Calculated properties

We ran GGA-PBEsol on LuNa₃BrCl₅ (#1) and found that its lowest optical phonon frequency at Γ (imaginary shown as negative) is 56.31 cm-1, its average ε_∞ is 2.780 and its direction-averaged n(0) is 1.667.
When Ta₂BiInO₈ (#2) ((001)-plane biaxial strain: -0.8%) is calculated with HSE, the lowest optical phonon frequency at Γ (imaginary shown as negative) is 52.03 cm-1.
We ran MACE-MPA-0 (machine-learned potential) on ordered Mg₀.₇₅Zn₀.₂₅Se₀.₂₅Te₀.₇₅ (#6) and found that its lowest optical phonon frequency at Γ (imaginary shown as negative) is 40.49 cm-1.
We ran PET-OMat-S (machine-learned potential) on CaPd3ZnAl (P2/m) (on the lattice of CaNi3ZnAl) and found that its lowest optical phonon frequency at Γ (imaginary shown as negative) is 48.86 cm-1.